formula	symmetry	system	theory	remark	quadrupolar coupling constant C$_{Q}$ of ¹¹⁵In [MHz]	net spin within the atom's Voronoi cell [electrons]
bixbyite In$_{2}$O$_{3}$	No. 206	$\mathrm{Vac_{In}}$–$\mathrm{Vac_{O}}$ complex, charge 0, spin 1/2, on the In site with 6 O at a mean 2.19 Å, about C1 symmetry, nucleus: In with 6 O at 2.13 to 2.24 Å, 4.74 Å from the atom with the most spin	DD-PBE0 on HSE06 geometries	this charge is never the stable one	-88.4	0.001